Simulation summary

When Sn2NbTiS8 (P2/m) is calculated with rev-vdW-DF2, the atomic volume is 21.5 Å³/atom.
When VTiO4 (Pmc2_1) is calculated with BLYP, the average DOS within approximately ±0.4 eV of the Fermi level is 0.215 states/eV per atom, the near-EF spin polarization is 76.83 % and the largest on-site spin moment is 0.976 Bohr magnetons.
We ran PBEsol on Ni2CoMoSi5 (Imm2) and found that its average DOS within approximately ±0.2 eV of the Fermi level is 0.567 states/eV per atom.
We ran PBEsol on Ni2PtPd5Co4 (P1) (P1-type order, 35% pairs of dissimilar atoms) and found that its total magnetic moment per atom is 0.89 μB per atom.
We ran r2SCAN on PtFeHf2Sb2 (I-42d) (under biaxial strain of +2.4% in the (001) plane, other dimensions fixed) and found that its calculated band gap is 1.17 eV.
We ran HSE06 on AuCdP (P6_3/mmc) (fixed CaAuP cell) and found that its average DOS within approximately ±0.2 eV of the Fermi level is 0.260 states/eV per atom.
We ran HSE06+D3 on In4Ga2Te3Se3 (P3m1) (-2.4% biaxial strain in the (0001) plane) and found that its atomic volume is 30.4 Å³/atom.
We ran PBEsol on WTa2Ge2 (P4/mbm) ((001) biaxial strain, ε = -1.5%) and found that its calculated band gap is 0.00 eV.
When NbTaCs6Se8 (P-43m) is calculated with HLE17, the CBM effective mass is 1.67 m0.
When InAl5P2As4 (Cm) (on the lattice of InAl5P2Sb4) is calculated with r2SCAN, the mean NN distance is 2.563 Å and the average As-site bond length (4 nearest neighbors) is 2.620 Å.
We ran Hartree-Fock on ZnMnPb2O2SeS (P3m1) and found that its largest on-site spin moment is 4.708 Bohr magnetons.
We ran GAM on Co3NbSi2 (P4/mmm) and found that its total magnetic moment per atom is 0.18 μB per atom.
When AgGdOS (P4/nmm) is calculated with PBEsol, the bulk elastic modulus is 89 GPa.
When Co4Ta (I4/m) is calculated with r2SCAN, the total magnetic moment per atom is 1.15 μB per atom.
We ran r2SCAN on V4Al (Fmmm) and found that its atomic volume is 13.6 Å³/atom.
When GdVO4 (I41/amd) (-1.5% biaxial strain in the (100) plane) is calculated with PBEsol, the total magnetic moment per atom is 1.17 μB per atom.
When CoBaO2H (P4/mmm) is calculated with PBEsol, the total magnetic moment per atom is 0.40 μB per atom.
When Nb3Si2 (P4/mbm) ((100) biaxial strain, ε = -0.8%) is calculated with PBEsol, the average DOS within approximately ±0.2 eV of the Fermi level is 0.696 states/eV per atom, the strain energy is 2.438 meV per atom and the average of the two in-plane principal stresses (tension taken as positive) is -2.908 GPa.
When C6H18N8O6S2 (P-1) (-1.2% biaxial strain in the (001) plane) is calculated with rVV10, the CBM effective mass is 2.28 m0.
We ran PET-OMat-S (machine-learned potential) on PbZr3C (Cmcm) ((010) biaxial strain, ε = -0.8%) and found that its atomic volume is 19.5 Å³/atom.
When ScCdMgN (R3m) is calculated with PET-OMAD-S (machine-learned potential), the speed of sound (shear waves, polycrystal) is 2.328 km s⁻¹ and the Debye temperature from elastic constants is 302.7 K.
We ran r2SCAN on NbS (P-6m2) ((10-10) biaxial strain, ε = +1%) and found that its average DOS within approximately ±0.2 eV of the Fermi level is 0.614 states/eV per atom, its mean Fermi velocity ⟨vF⟩ is 5.725 10⁵ m/s, its strain energy is 3.644 meV per atom and its average of the two in-plane principal stresses (tension taken as positive) is 3.644 GPa.
We ran MACE-MPA-0 (machine-learned potential) on BeKP (P6_3/mmc) and found that its G_VRH is 33.59 GPa, its Hill-averaged Young's modulus is 82.53 GPa, its elastic tensor component C11 is 136.9 GPa, its elastic tensor component C12 is 27.21 GPa, its elastic tensor component C13 is 12.91 GPa and its elastic tensor component C33 is 89.26 GPa.
We ran HSE06 on C8H32B6CrO2 (P21/c) (at 6 GPa) (remark: not the ground state; doubtful: the run may have ended in a false, metastable or unconverged electronic or spin state) and found that its total magnetic moment per atom is 0.04 μB per atom.